{"formula": "OH-terminated amorphous InGaZnO4 (6.9 OH nm⁻²)", "case": "Cl atom (bonded to Si; one of 2 alike) of intact adsorbed Si2Cl6, at a coverage of 0.86/nm²", "xc": "r²SCAN ΔSCF on r²SCAN+rVV10 geometries", "remark": "not checked against measurements; one small patch, and a learned potential made the glass; the surface is metastable, as it has a lower form; at best metastable, as a reacted form is lower; a bond of the surface opens", "Cl 2p3/2 core-level shift with respect to Si-bound Cl in gaseous Si2Cl6 [eV]": -1.94, "Cl 2p3/2 binding-energy shift excluding final-state relaxation, relative to Cl bound to Si in gaseous Si2Cl6 [eV]": -0.92, "final-state contribution to the Cl 2p3/2 core-level shift relative to Cl bonded to Si in gas-phase Si2Cl6 [eV]": -1.02}
{"formula": "amorphous SiO2 with 4.1 OH per nm²", "case": "reaction Ru(acac)2(CO)2 → Ru(acac)2(CO)* + CO (Ru(acac)2(CO)2 = bis(acetylacetonato)dicarbonylruthenium) at a full inhibitor layer of acetic acid (bound by AcOH + OH* → C2H3O2* + H2O; 3.4 per nm²), 1.45 nm² cell", "xc": "r²SCAN+rVV10", "remark": "not checked against measurements; an unconfirmed saddle; one patch of a glass that a learned potential made; the slab has a lower form", "ETS relative to the separated reactants [eV]": 1.20, "change in transition-state energy on inhibition, inhibited minus uninhibited, most favourable site on each surface [eV]": 0.39}